Simulation summary

Fe$_{7}$Ga (space group #139), -1.5% biaxial strain in the (110) plane; DFT (r2SCAN); atomic volume 11.8 A^3/atom
CuHg$_{2}$GaSe$_{4}$ (space group #82); PET-OMat-S (machine-learned potential); elastic stiffness constant C$_{44}$ 27.62 GPa; isotropic Poisson ratio (VRH) 0.329; polycrystalline P-wave velocity 3.368 km s⁻¹; polycrystalline transverse sound velocity 1.702 km s⁻¹; elastic-constant Debye temperature T$_{D}$ 190.8 K
TiTaCN (space group #166); PET-OMAD-S (machine-learned potential); lowest zone-center optical phonon frequency (negative if imaginary) 117.2 1/cm
Sr$_{2}$InO$_{3}$H (space group #107); DFT (LDA) (remark: doubtful: it includes the strain energy of another functional's geometry); heat of formation -2.15 eV atom⁻¹
CsRbHCl (space group #160), +1.6% biaxial strain in the (0001) plane, other dimensions held; GW (G0W0 from PBE); calculated E$_{g}$^dir 5.696 eV
MgLaCuP$_{2}$ (space group #156), -2.4% biaxial strain in the (11-20) plane; r²SCAN+SOC; calculated E$_{g}$^dir 1.360 eV
CaZnOS (calcium zinc oxysulfide) (space group #186), -1.5% uniaxial strain along [11-20]; MACE-MPA-0 (machine-learned potential); atomic volume 17.6 A^3/atom
BaAgGa3 (space group I4mm), +1.6% biaxial strain in the (001) plane; DFT (r2SCAN); atomic volume 23.4 A^3/atom